Computed values

r2SCAN with HSE06 band edges gives crystalline W3AlN4 on amorphous HfO2, with 2 O/nm² at the interface (remark: a learned potential made the glass; doubtful) a p-type Schottky barrier of 3.10 eV. r2SCAN with HSE06 band edges gives crystalline Al3Mg on amorphous Al2O3, with 2 O/nm² at the interface (remark: a learned potential made the glass; doubtful) a p-type Schottky barrier of 5.222 eV. r2SCAN with HSE06 band edges predicts that crystalline Cu3Ni on amorphous Al2O3 with 4.5 O/nm² between them (remark: a learned potential made the glass; doubtful) has a p-type Schottky barrier of 2.128 eV. r2SCAN with HSE06 band edges predicts that Cu3Sb on amorphous Al2O3 (remark: a learned potential made the glass; doubtful) has a p-type Schottky barrier of 3.971 eV. r2SCAN with hybrid band edges predicts that 4H-SiC covered by amorphous Hf0.7Ga0.3O1.85 (remark: a learned potential made the glass) has a VBO (4H-SiC relative to Hf0.7Ga0.3O1.85) of 2.105 eV. r2SCAN with HSE06 band edges gives crystalline Nb3MoC4 on amorphous Al2O3, with 7 O/nm² at the interface (remark: a learned potential made the glass; doubtful) a p-type Schottky barrier of 3.687 eV. r2SCAN with HSE06 band edges predicts that Cd on amorphous ZrO2 (remark: a learned potential made the glass; doubtful) has a p-type Schottky barrier of 4.114 eV. r2SCAN with HSE06 band edges gives crystalline CuZn on amorphous HfO2, with 7 O/nm² at the interface (remark: a learned potential made the glass; doubtful) a p-type Schottky barrier of 3.10 eV. r2SCAN with HSE06 band edges gives Cr on amorphous HfO2 (remark: a learned potential made the glass; doubtful) a p-type Schottky barrier of 3.992 eV. r2SCAN with hybrid band edges predicts that amorphous AlN on Si(001) (remark: a learned potential made the glass; doubtful; this method failed its lab check) has a VBO (Si relative to AlN) of 1.98 eV. Experimentally, the interface of Si with AlN has a valence band offset of 2.8 eV (in size, film, XPS). r2SCAN with HSE06 band edges gives Ru3V on amorphous SiO2 (remark: a learned potential made the glass; doubtful) a p-type Schottky barrier of 4.942 eV. r2SCAN with hybrid band edges predicts that 4H-SiC covered by amorphous Sc0.5Si0.5O1.07N0.46 (remark: a learned potential made the glass) has a VBO (4H-SiC relative to Sc0.5Si0.5O1.07N0.46) of 1.121 eV. r2SCAN with HSE06 band edges predicts that crystalline Nb3YN4 on amorphous Al2O3 with 7 O/nm² between them (remark: a learned potential made the glass; doubtful) has a p-type Schottky barrier of 3.024 eV. r2SCAN with HSE06 band edges predicts that MoTl on amorphous Al2O3 (remark: a learned potential made the glass; doubtful) has a p-type Schottky barrier of 4.405 eV. r2SCAN with HSE06 band edges predicts that crystalline AlRu on amorphous Al2O3, with 4.5 O/nm² at the interface (remark: a learned potential made the glass; doubtful) has a p-type Schottky barrier of 4.083 eV. r2SCAN with HSE06 band edges gives crystalline Mo on amorphous HfO2 (remark: a learned potential made the glass; doubtful) a p-type Schottky barrier of 3.888 eV. r2SCAN with HSE06 band edges predicts that crystalline VWC2 on amorphous HfO2, with 7 O/nm² at the interface (remark: a learned potential made the glass; doubtful) has a p-type Schottky barrier of 3.453 eV. r2SCAN with HSE06 band edges gives crystalline Nb3Pt on amorphous Al2O3 with 4.5 O/nm² between them (remark: a learned potential made the glass; doubtful) a p-type Schottky barrier of 3.952 eV. r2SCAN with HSE06 band edges gives crystalline V on amorphous HfO2, with 2 O/nm² at the interface (remark: a learned potential made the glass; doubtful) a p-type Schottky barrier of 4.208 eV. r2SCAN with HSE06 band edges predicts that largely disordered HfMg on amorphous HfO2, with 7 O/nm² at the interface (remark: a learned potential made the glass; doubtful) has a p-type Schottky barrier of 4.529 eV. r2SCAN with HSE06 band edges predicts that crystalline Rh3Ru on amorphous ZrO2 with 4.5 O/nm² between them (remark: a learned potential made the glass; doubtful) has a p-type Schottky barrier of 2.729 eV. r2SCAN with HSE06 band edges predicts that crystalline AgHf on amorphous Al2O3 with 2 O/nm² between them (remark: a learned potential made the glass; doubtful) has a p-type Schottky barrier of 4.516 eV. r2SCAN with hybrid band edges gives amorphous La0.6Ca0.4O1.3 on GaN (remark: a learned potential made the glass) a VBO (GaN relative to La0.6Ca0.4O1.3) of 0.214 eV. r2SCAN with hybrid band edges gives 4H-SiC covered by amorphous Sc0.6Al0.4O0.91N0.39 (remark: a learned potential made the glass) a VBO (4H-SiC relative to Sc0.6Al0.4O0.91N0.39) of 1.025 eV. r2SCAN with HSE06 band edges gives crystalline V3TaN4 on amorphous Al2O3, with 7 O/nm² at the interface (remark: a learned potential made the glass; doubtful) a p-type Schottky barrier of 2.169 eV. r2SCAN with HSE06 band edges predicts that largely disordered Tl3Hf on amorphous HfSiO4 with 7 O/nm² between them (remark: a learned potential made the glass; doubtful) has a p-type Schottky barrier of 4.247 eV. r2SCAN with HSE06 band edges predicts that crystalline HfMoC2 on amorphous HfO2, with 7 O/nm² at the interface (remark: a learned potential made the glass; doubtful) has a p-type Schottky barrier of 3.83 eV. r2SCAN with HSE06 band edges gives crystalline HfNbN2 on amorphous ZrO2 (remark: a learned potential made the glass; doubtful) a p-type Schottky barrier of 4.313 eV. r2SCAN with hybrid band edges gives 4H-SiC covered by amorphous Si0.6Ho0.4O1.8 (remark: a learned potential made the glass; 4f levels left out) a VBO (4H-SiC relative to Si0.6Ho0.4O1.8) of 2.815 eV. r2SCAN with HSE06 band edges gives Bi3Ir on amorphous SiO2 (remark: a learned potential made the glass; doubtful) a p-type Schottky barrier of 5.309 eV. r2SCAN with hybrid band edges predicts that GaN covered by amorphous Nb0.9Si0.1O2.45 (remark: a learned potential made the glass) has a VBO (GaN relative to Nb0.9Si0.1O2.45) of 1.164 eV. r2SCAN with HSE06 band edges gives crystalline HfTaN2 on amorphous ZrO2, with 2 O/nm² at the interface (remark: a learned potential made the glass; doubtful) a p-type Schottky barrier of 4.084 eV.